Simulation summary

1. Au9HgSn2(100) slab (space group C2, monoclinic), d_slab = 4.4 Å: PBE (remark: doubtful) density of states within about 0.2 eV of the Fermi level 0.280 states/eV per atom
2. tungsten (W): r2SCAN density of states within about 0.2 eV of the Fermi level 0.394 states/eV per atom, mean Fermi velocity 8.687 10⁵ m/s
3. B2 LuAu: PBE density of states within about 0.2 eV of the Fermi level 0.493 states/eV per atom, mean Fermi velocity 7.050 10⁵ m/s
4. AuCu3Sn4(010) slab (space group C2/m, monoclinic), d_slab = 6.4 Å: LDA density of states within about 0.2 eV of the Fermi level 0.524 states/eV per atom
5. Li2PdIn (space group F-43m): LDA density of states within about 0.2 eV of the Fermi level 0.360 states/eV per atom, mean Fermi velocity 9.023 10⁵ m/s
6. AgCu(11-20) slab (space group R-3m, rhombohedral), d_slab = 9.6 Å: r2SCAN density of states within about 0.2 eV of the Fermi level 0.277 states/eV per atom
7. copper gallium telluride (CuGaTe2) (space group R-3m, rhombohedral): RPBE density of states within about 0.2 eV of the Fermi level 0.611 states/eV per atom, mean Fermi velocity 6.888 10⁵ m/s
8. fcc La (space group Fm-3m): r2SCAN+D3(BJ) density of states within about 0.2 eV of the Fermi level 1.648 states/eV per atom, mean Fermi velocity 4.871 10⁵ m/s
9. MgIn2Sb (space group Cm), (010) surface, 10.3 Å film: PBE+D3 density of states within about 0.2 eV of the Fermi level 0.413 states/eV per atom
10. TaW3Si8 (space group Cmmm), (010) surface, 11.8 Å film: LDA density of states within about 0.2 eV of the Fermi level 0.432 states/eV per atom
11. Ti2Ga (space group P63/mmc), (10-10) surface, 3.9 Å film: PBEsol density of states within about 0.2 eV of the Fermi level 2.088 states/eV per atom
12. Nb2AsP(010) slab (space group Imm2, orthorhombic), d_slab = 5.1 Å: optB88-vdW density of states within about 0.2 eV of the Fermi level 0.939 states/eV per atom
13. NbW(110) slab (space group Cmme, orthorhombic), d_slab = 9.2 Å: PBEsol density of states within about 0.2 eV of the Fermi level 0.954 states/eV per atom
14. WPdSi (space group Pnma), (001) surface, 11.2 Å film: PBE density of states within about 0.2 eV of the Fermi level 0.544 states/eV per atom
15. MnZnS2, (110) surface slab, ~7 Å thick ({100} of the parent cubic lattice), outermost Mn replaced by Ba: LDA density of states within about 0.2 eV of the Fermi level 0.237 states/eV per atom, spin polarisation near the Fermi level 4.96 %, largest spin moment on one atom 3.688 μB
16. MoSi2-type AlAu2 (space group I4/mmm), (001) surface, 8.8 Å film: PBEsol (remark: doubtful) density of states within about 0.2 eV of the Fermi level 0.316 states/eV per atom
17. AgAu2(010) slab (space group Immm, orthorhombic), d_slab = 4.1 Å: PBEsol density of states within about 0.2 eV of the Fermi level 0.329 states/eV per atom
18. TaTiC2(110) slab (space group P4/mmm, tetragonal), d_slab = 11.0 Å: PBEsol density of states within about 0.2 eV of the Fermi level 0.314 states/eV per atom
19. YMnSi(100) slab (space group P4/nmm, tetragonal), d_slab = 9.7 Å: r2SCAN density of states within about 0.2 eV of the Fermi level 0.633 states/eV per atom, spin polarisation near the Fermi level -19.58 %, largest spin moment on one atom 2.865 μB
20. Th2Ga(100) slab (space group I4/mcm, tetragonal), d_slab = 11.2 Å: r2SCAN (remark: doubtful) density of states within about 0.2 eV of the Fermi level 1.151 states/eV per atom
21. TaNbW2O8(010) slab (space group Cmm2, orthorhombic), d_slab = 7.0 Å: PBEsol density of states within about 0.2 eV of the Fermi level 0.490 states/eV per atom
22. BaGa4Sn (space group P3m1, trigonal): LDA density of states within about 0.2 eV of the Fermi level 0.405 states/eV per atom
23. PtNiGa2(110) slab (space group P4/mmm, tetragonal), d_slab = 4.2 Å: PBEsol (remark: doubtful) density of states within about 0.2 eV of the Fermi level 0.597 states/eV per atom
24. beta-tin: PBE density of states within about 0.2 eV of the Fermi level 0.499 states/eV per atom, mean Fermi velocity 12.38 10⁵ m/s